Calculated properties

Within ωB97X-D3(BJ), gaseous SiF3(OH)⁻ (doublet, anion of: trifluoro(hydroxy)silane) (remark: the ion is at best metastable) is found to have a largest ∠F–Si–O of 108 °.